{"formula": "amorphous HfO2 with 6.7 OH per nm²", "case": "tricarbonyl(trimethylenemethane)ruthenium adsorbed on a full inhibitor layer of butanethiol (bound by BuSH + OH* → C4H9S* + H2O; 3.3 per nm²), 1.19 nm² cell", "xc": "r2SCAN+rVV10", "remark": "not checked against measurements; one patch of a glass that a learned potential made", "adsorption energy for molecular (undissociated) adsorption, negative if favorable [eV]": -0.70}
{"formula": "Ru(0001) (clean surface)", "case": "bis(ethylcyclopentadienyl)ruthenium adsorbed on a full inhibitor layer of hexanethiol (bound by HexSH → C6H13S* + ½ H2; 5.7 per nm²), surface cell area 1.57 nm²", "xc": "r2SCAN+rVV10", "remark": "not checked against measurements", "adsorption energy for molecular (undissociated) adsorption, negative if favorable [eV]": -0.41}